Calculated properties

According to r2SCAN+D3(BJ), Ag2HfBr6 in P-31m has a V/N of 29.0 Å³/atom.
At the rev-vdW-DF2 level, AsSCl in P3m1 shows a m$_{h}$* (harmonic average over directions) of 0.950 m_0, a Hill shear modulus of 17.51 GPa, a polycrystalline Young's modulus (Hill) of 44.18 GPa, an elastic stiffness constant C$_{11}$ of 89.51 GPa and an elastic stiffness constant C$_{12}$ of 29.41 GPa.
According to AM05, Zr$_{3}$Sc$_{3}$Ru$_{2}$Au$_{4}$ in I4/mmm has a V/N of 18.2 Å³/atom.
According to HSE06, Ta$_{8}$Cd in I4/mmm has a V/N of 18.3 Å³/atom.
According to HSE06, LaGaSe2 in P21 (at 4 GPa) has a theoretical direct gap E$_{g}$,dir of 1.231 eV.
At the LDA level, ZrNi$_{2}$Sn in P6$_{3}$/mmc shows an E$_{f}$ of -0.60 eV/atom.
According to SevenNet-0 (machine-learned potential), Pd2InAl in Fm-3m (remark: without LO-TO splitting) has an ω$_{max}$(Γ) of 176 1/cm.
According to PBEsol, ordered In$_{0.5}$Ga$_{0.5}$As$_{0.25}$Sb$_{0.75}$ in Pm has a V/N of 29.9 Å³/atom.
According to PBEsol+D3, Li$_{2}$CaCd$_{2}$Te$_{4}$ in C2/m has an electron effective mass of 0.18 m_0.
At the rSCAN level, MgIrZn2 in I4/mmm shows an electronic DOS in a window of about ±0.2 eV centered on the Fermi energy of 0.335 states/eV per atom and an average electron speed at the Fermi level of 7.223 10⁵ m/s.
According to PBEsol, Sr$_{3}$CuAg$_{2}$As$_{3}$ in R32 (biaxial ε$_{∥}$ = -1%, (10$\bar{1}$0) plane) has a V/N of 23.3 Å³/atom.
At the PBEsol level, ScTi$_{3}$Ag$_{4}$ in I4mm shows an E$_{f}$ of -0.09 eV/atom.
According to LDA, KTe in Pbam (-2.4% biaxial strain in the (001) plane) has a theoretical bandgap energy of 0.71 eV.
At the EAM (force field) level, CoCu$_{5}$ in P2/m shows a V/N of 11.7 Å³/atom.
According to r2SCAN, SrPdRhGe$_{2}$ in I$\bar{4}$m2 (in the CaPdRhGe$_{2}$ lattice) has a ρλ figure of merit for c-axis transport of 16.55 10⁻¹⁶ Ω m².
According to AM05, PtAg$_{5}$ in Cmmm (remark: doubtful: it includes the strain energy of another functional's geometry) has an E$_{f}$ of 0.01 eV/atom.
According to r2SCAN, VPd$_{2}$ in Immm has an electronic DOS in a window of about ±0.2 eV centered on the Fermi energy of 0.803 states/eV per atom, an average electron speed at the Fermi level of 4.176 10⁵ m/s, an isotropically averaged Drude plasma energy of 5.544 eV and a product of resistivity and electron mean free path, averaged over directions of 7.556 10⁻¹⁶ Ω m².
At the HSE06 level, Cu$_{2}$HgBrCl$_{2}$I in P1 shows a mean interatomic distance between chlorine and its 3 nearest neighbouring atoms of 2.439 Å.
According to HSE06, lead(II) zirconate in P2$_{1}$/m (at p = 12 GPa) has a theoretical direct gap E$_{g}$,dir of 3.963 eV.
At the MACE-MPA-0 (machine-learned potential) level, ordered InP$_{0.4}$Sb$_{0.6}$ in I$\bar{4}$m2 shows a V/N of 32.0 Å³/atom.
According to optB88-vdW, Pt$_{3}$SSe$_{5}$ in R3 has a V/N of 21.4 Å³/atom.
According to r2SCAN, Mn$_{2}$SnTe$_{4}$ in Cmmm (remark: not the ground state; without LO-TO splitting) has an ω$_{max}$(Γ) of 180 1/cm.
According to OFR2, NaIn$_{3}$P$_{2}$Se$_{2}$ in P$\bar{4}$m2 has a V/N of 27.7 Å³/atom.
According to TM, MgAu3B in Amm2 has a V/N of 16.1 Å³/atom.